DFT results

Compound & Space group & Method & net magnetization [μB/atom] \\
\hline
tetragonal Au2 Be1 Ga1 Pb1 & P4/nmm, #129 & r²SCAN & 0.00 \\